crystal  system  method  remark  m_loc(Ru), q = +2, PAW-sphere projection [Bohr magnetons]  m_loc(Ru), q = -1, PAW-sphere projection [Bohr magnetons]  m_loc(Ru), q = -3, PAW-sphere projection [Bohr magnetons]
zircon-type HfO4Si  Ru_Si  r²SCAN  the spin is unsure  1.09  0.78  0.90